First-principles data

DFT (r2SCAN) run on Ni₆CoW₂ (C2/m) finished: states at the Fermi level per eV per atom of its element (W 5d) = 0.83, states at the Fermi level per eV per atom of its element (Co 3d) = 0.69, states at the Fermi level per eV per atom of its element (Ni 3d) = 0.66
DFT (r2SCAN) run on BaMg2In2 (I4/mmm) finished: elastic constant (C11) = 72.3 GPa, elastic constant (C12) = 11.5 GPa, elastic constant (C13) = 25.3 GPa, elastic constant (C33) = 61.3 GPa, elastic constant (C44) = 28.2 GPa, elastic constant (C66) = 21.8 GPa
DFT (r2SCAN) run on KB3H8 (P21/m) finished: field gradient Vzz (K) = 1.11 ×10²¹ V/m², field gradient's asymmetry (K) = 0.32, quadrupole coupling size (K) = 1.62 MHz, highest NQR line (K) = 0.826 MHz
DFT (r2SCAN) run on CoZr₅ (Cm) finished: mean Bader charge (Zr) = 0.34 e, mean Bader charge (Co) = -1.72 e
r2SCAN+rVV10 shifted to the HSE06 gap run on Gd₂PbBr₂ (P3̄m1) finished: theoretical onset above band gap = 0.57 eV, onset of direct absorption at 10 per μm = 0.89 eV, efficiency of an ideal solar cell 0.5 μm thick by direct absorption = 1.9 %
r2SCAN+U run on UTl₂CsCl₆ (R3) finished: electrons per atom (filled shells, U 5f) = 3.2, band centre from the valence band top (filled shells, U 5f) = -0.08 eV, electrons per atom (filled shells, Cl 3p) = 5.5, band centre from the valence band top (filled shells, Cl 3p) = -3.98 eV
DFT (r2SCAN) run on Ga₆Rh₄Y (P6̄m2) finished: states at the Fermi level per eV per atom of its element (Y 4d) = 0.44, states at the Fermi level per eV per atom of its element (Rh 4d) = 0.38, states at the Fermi level per eV per atom of its element (Ga 4s) = 0.040, states at the Fermi level per eV per atom of its element (Ga 4p) = 0.26
DFT (r2SCAN) run on Ga₂Rh₃Mo (P4/mmm) finished: absorption of a small sphere in water (400 to 700 nm) = 11 μm²/μm³, absorption of a small sphere in water (700 to 1350 nm) = 3.7 μm²/μm³